First-principles data

rhombohedral K4TlY3O8 [R-3m, #166] | DFT-r2SCAN | enthalpy of formation: -2.54 eV/atom
monoclinic copper oxychloride [P2_1/c, #14] | r²SCAN+U | magnetic moment per atom: 0.00 Bohr magnetons per atom